Crystal, System, Theory, Remark, Result
interstitial H atom close to the interface of amorphous SiO2 with single-layer MoS2, "0.4 Å into the monolayer MoS2 from interface 1, bonded to 1 O at charge +1, bonded to 1 S at charge -1", HISS, one site in one model; its depth differs with its charge; the same calculation in HSE06 missed its lab check, "trap energy above the valence band of 1L MoS2, +1/0 transition 1.56 eV"
S-on-O substitution near the interface between an amorphous HfO2 overlayer and a MoS2 monolayer, "0.9 Å into the amorphous HfO2 from interface 2, at a site bonded to 3 Hf", TASK, one site in one model; a nearby site is lower; a lower state of another sort isn't counted; includes a wider rearrangement of the stack; the same calculation in HSE06 missed its lab check, "trap energy above the valence band of 1L MoS2, +2/0 transition 1.45 eV"